We ran PBEsol on B<sub>2</sub>Cr<sub>5</sub>Si (I4/mcm, no. 140) and found that its volume is 10 A^3/atom.